Computed values

[LDA] SnBiAs3S7 (Cm): computed VBM–CBM gap = 0.5 eV
[PBEsol] Co3PtNi2, film with its surfaces parallel to the (100) planes, ≈11-Å-thick layer, indices in the ordered crystal's lattice basis: vacuum work function = 4.6 eV
[HSE06] LiCaCl3 (R3c), neutral Li-on-Ca antisite, 40-atom cell, from the pure elements (remark: doubtful: it includes the strain energy of another functional's geometry): formation energy E_f = 5.7 eV
[r2SCAN] ZnPS3, 2D slab: conduction band minimum below the vacuum level = 3.2 eV